compound  space group  theory  result
Bi4GeO7Te  Pmc21  r2SCAN  modulus of elasticity in shear 39 GPa; Young modulus 97 GPa
CsRbCdSnTe4  P-42c, no. 112  r2SCAN+rVV10  lattice contribution to the thermal conductivity at 300 K, maximized over direction (Boltzmann equation, r2SCAN functional) 1.28 W/(m·K)